In experiments on unstrained USn3 (Pm-3m), the band gap is 0 eV (a metal, no gap). MGGAC gives USn₃ (space group P4/mmm) (+4.5% biaxial strain in the (110) plane) a computed energy gap of 0.00 eV.
HSE06 gives PbTiSe₃ (space group Pm3̄m) a computed energy gap of 0.00 eV.
PBEsol gives Cs₃Li₃As₂ (space group R3̄m) a computed energy gap of 1.07 eV.
LDA gives SnGeO4 (space group Cmmm) a computed energy gap of 0.96 eV.
HSE06+D3(BJ) predicts that C₄H₅N₂O₃P (space group P2₁/c) (at 3 GPa) has a computed energy gap of 3.86 eV.
HSE06 predicts that CuInSb (space group I4mm) has a computed energy gap of 0.00 eV.
DD-PBE0 predicts that Na₂InAlSe₄ (space group I4̄) has a computed energy gap of 3.21 eV.
LDA gives TaTi₂Se₄Te₂ (space group P3m1) (+2% biaxial strain in the (0001) plane, other dimensions held) a computed energy gap of 0.00 eV.